Simulation summary

Calculations on Mg2AgInS4 in Cm with r2SCAN yield a compression modulus of 56 GPa. Calculations on ordered Mg0.5Zn0.5Si0.5Ge0.5O3 in Cm with rigid-ion Morse (force field) yield a mean atomic volume of 9.0 Å³ per atom. With HSE06, we obtain for a neutral Mn interstitial in stannite-type CuMn2InSe4 in I-42m (32-atom cell) a calculated maximum bandgap in the neighbourhood of the Fermi energy of 0.959 eV, a calculated electronic gap between occupied and empty levels of 0.959 eV, a net spin magnetic moment per cell of 5 μB and a highest spin magnetic moment among all atomic sites of 4.479 μB. With r2SCAN, we obtain for As(Pb) (6-fold site) in minium (Pb3O4) (1 of 12 replaced) a cell parameter a of 8.804 Å, a lattice parameter c of 6.580 Å, a mean dopant-site bond length (CN = 6) of 1.867 Å and a volumetric strain based on volume per atom of -2.991 %. Calculations on Ag(Rh) (site 1 of 2) in Rh2CoAl4 in P4/mmm (1 of 8 replaced) with PBEsol+DMFT yield a largest long-lived d-shell local moment in the paramagnetic state of 0.375 μB and a maximum equal-time d-shell moment of 1.391 μB. With MACE-MPA-0+D3(BJ) (machine-learned potential), we obtain for ordered Cd0.5Hg0.5Ge0.5Si0.5P2 in I-4 a Voigt–Reuss–Hill shear modulus of 26.29 GPa, a Hill Young's modulus E_H of 71.34 GPa, a second-order elastic constant C11 of 118.6 GPa, a second-order elastic constant C12 of 76.31 GPa, a second-order elastic constant C13 of 71.12 GPa and a second-order elastic constant C33 of 88.21 GPa. Calculations on the (110) surface of BaYIn2 in P4/mmm (13.8 Å film) with r²SCAN+SOC yield a calculated E_g of 0.00 eV. Calculations on Cl(Se) (site 1 of 6) in Cs2ZnP2Se6 in P-1 (1 of 24 replaced) with RS-DDH (remark: doubtful) yield a calculated maximum bandgap in the neighbourhood of the Fermi energy of 1.545 eV.